Simulation summary

Within r2SCAN meta-GGA, Dy₂CuGe₄O₁₂ (P1̄) is found to have a ΔHf of -2.3 eV atom⁻¹.
(BrOF₂)(PF₆) (Pna2₁) was studied in r2SCAN+rVV10, where its ΔHf equals -1.9 eV atom⁻¹.
Within HSE06 hybrid DFT, Cr₂Ta₂O₁₁ (R3̄m) is found to have a ΔHf of -2.1 eV atom⁻¹.
Zr₃Cu₄Ge₄ (Immm) was studied in GGA-PBEsol, where its ΔHf equals -0.6 eV atom⁻¹.
Within r2SCAN+U, orthorhombic Ca₃Mn₂O₇ (Cmc2₁) is found to have a ΔHf of -2.7 eV atom⁻¹.
Within r2SCAN meta-GGA, ZrRhSn (P6̄2c) is found to have a ΔHf of -0.8 eV atom⁻¹.
In₂₄Sn₅ (I4̄3m) was studied in r2SCAN meta-GGA, where its ΔHf equals 0.0 eV atom⁻¹.
antipovite (Cu₅O₂(PO₄)₂) was studied in r2SCAN+U, where its ΔHf equals -1.5 eV atom⁻¹.